Calculated properties

HfO2:Gd (Pca2₁, 6.25% cation-site substitution, 1.56% of O sites vacant for charge balance), in-plane cell vectors of the polar phase's (111) plane scaled by 0% biaxial strain, own orientation of lowest energy, one special quasi-random Hf30Gd2O63 cell
functional: HSE06 on r2SCAN+rVV10 geometries
remark: not checked against measurements; 4f levels left out
HOMO offset relative to the polar Pca2_1 film, with levels aligned at the anions: 0.00 eV
CBO with respect to the polar Pca21 film, aligned at the anions: 0.00 eV

Ti-doped antipolar orthorhombic Pbca Hf0.5Zr0.5O2 with 12.5% of the cation sites occupied by Ti, in-plane cell vectors of the polar phase's (001) plane scaled by +2% biaxial strain, own orientation of lowest energy, one special quasi-random Hf14Zr14Ti4O64 cell
functional: HSE06 on r2SCAN+rVV10 geometries
remark: not checked against measurements
HOMO offset relative to the polar Pca2_1 film, with levels aligned at the anions: -0.01 eV
CBO with respect to the polar Pca21 film, aligned at the anions: -0.16 eV

Hf0.5Zr0.5O2:Ba (Pca2₁, 3.12% cation-site substitution, 1.56% of O sites vacant for charge balance), in-plane cell vectors of the polar phase's (001) plane scaled by 0% biaxial strain, own orientation of lowest energy, one special quasi-random Zr16Hf15BaO63 cell
functional: HSE06 on r2SCAN+rVV10 geometries
remark: not checked against measurements
HOMO offset relative to the polar Pca2_1 film, with levels aligned at the anions: 0.00 eV
CBO with respect to the polar Pca21 film, aligned at the anions: 0.00 eV

Ga-substituted Pbca ZrO2 (antipolar orthorhombic), Ga/(all cations) = 6.25%, compensating O vacancy site fraction = 1.56%, in-plane cell vectors of the polar phase's (001) plane scaled by +1% biaxial strain, own orientation of lowest energy, one special quasi-random Zr30Ga2O63 cell
functional: HSE06 on r2SCAN+rVV10 geometries
remark: not checked against measurements
HOMO offset relative to the polar Pca2_1 film, with levels aligned at the anions: -0.02 eV
CBO with respect to the polar Pca21 film, aligned at the anions: 0.08 eV